Calculated properties

Compound; Space group; Functional; Result
RaYF5; C2/c; r2SCAN meta-GGA; "electrons per atom (filled shells, Y 4d) 0.9; band centre from the valence band top (filled shells, Y 4d) -1.93 eV; electrons per atom (filled shells, F 2p) 5.7; band centre from the valence band top (filled shells, F 2p) -1.13 eV"
TmRe2; P63/mmc; r2SCAN meta-GGA; "electrons per atom (filled shells, Tm 5d) 2.2; band centre from the Fermi level (filled shells, Tm 5d) -2.39 eV; electrons per atom (filled shells, Re 5d) 5.9; band centre from the Fermi level (filled shells, Re 5d) -2.84 eV"
monoclinic C5H3ClN6Pd; C2/c; r2SCAN+rVV10; "electrons per atom (filled shells, Pd 4d) 8.7; band centre from the valence band top (filled shells, Pd 4d) -1.56 eV; electrons per atom (filled shells, C 2p) 2.5; band centre from the valence band top (filled shells, C 2p) -5.30 eV; electrons per atom (filled shells, N 2p) 3.3; band centre from the valence band top (filled shells, N 2p) -4.44 eV"
trigonal TlAgNpCl6; P-31c; r2SCAN+U; "electrons per atom (filled shells, Np 5f) 3.8; band centre from the valence band top (filled shells, Np 5f) -1.58 eV; electrons per atom (filled shells, Cl 3p) 5.4; band centre from the valence band top (filled shells, Cl 3p) -2.49 eV"
C2H8CdN4O8Re2S2; P-1; r2SCAN+rVV10; "electrons per atom (filled shells, Cd 4d) 10; band centre from the valence band top (filled shells, Cd 4d) -7.13 eV; electrons per atom (filled shells, Re 5d) 3.9; band centre from the valence band top (filled shells, Re 5d) -5.31 eV; electrons per atom (filled shells, C 2p) 1.9; band centre from the valence band top (filled shells, C 2p) -5.85 eV"
orthorhombic LaMn5Ge3; Cmcm; r2SCAN meta-GGA; "electrons per atom (filled shells, La 5d) 2.1; band centre from the Fermi level (filled shells, La 5d) -2.83 eV; electrons per atom (filled shells, La 4f) 0.2; band centre from the Fermi level (filled shells, La 4f) -1.70 eV; electrons per atom (filled shells, Mn 3d) 5.6; band centre from the Fermi level (filled shells, Mn 3d) -3.16 eV"
tetragonal EuZnSb2; P4/nmm; r2SCAN+rVV10; "electrons per atom (filled shells, Eu 5d) 1.9; electrons per atom (filled shells, Eu 4f) 6.9; band centre from the Fermi level (filled shells, Eu 4f) -0.30 eV; electrons per atom (filled shells, Zn 3d) 10; band centre from the Fermi level (filled shells, Zn 3d) -8.07 eV; electrons per atom (filled shells, Sb 5s) 1.6"
NdAlGe2O7; P21/c; r2SCAN meta-GGA; "electrons per atom (filled shells, Nd 5d) 1.1; band centre from the valence band top (filled shells, Nd 5d) -2.72 eV; electrons per atom (filled shells, Al 3p) 0.7; band centre from the valence band top (filled shells, Al 3p) -3.75 eV; electrons per atom (filled shells, Ge 4s) 0.6; band centre from the valence band top (filled shells, Ge 4s) -7.30 eV"
orthorhombic Y3InSe2; Immm; r2SCAN+rVV10; "electrons per atom (filled shells, Y 4d) 2.1; band centre from the Fermi level (filled shells, Y 4d) -2.93 eV; electrons per atom (filled shells, In 5s) 1.2; band centre from the Fermi level (filled shells, In 5s) -5.60 eV; electrons per atom (filled shells, In 5p) 2.5; band centre from the Fermi level (filled shells, In 5p) -1.35 eV"
orthorhombic ZrCuAl; Imma; r2SCAN meta-GGA; "electrons per atom (filled shells, Zr 4d) 3.2; band centre from the Fermi level (filled shells, Zr 4d) -1.75 eV; electrons per atom (filled shells, Cu 3d) 9.7; band centre from the Fermi level (filled shells, Cu 3d) -3.40 eV; electrons per atom (filled shells, Al 3p) 2.5; band centre from the Fermi level (filled shells, Al 3p) -3.12 eV"
Mg3CrRh4; P4/mmm; r2SCAN meta-GGA; "electrons per atom (filled shells, Cr 3d) 4.8; band centre from the Fermi level (filled shells, Cr 3d) -2.23 eV; electrons per atom (filled shells, Rh 4d) 8.7; band centre from the Fermi level (filled shells, Rh 4d) -2.20 eV"
tetragonal MnFe4B2P; I4/mcm; r2SCAN meta-GGA; "electrons per atom (filled shells, P 3p) 3.8; band centre from the Fermi level (filled shells, P 3p) -5.96 eV"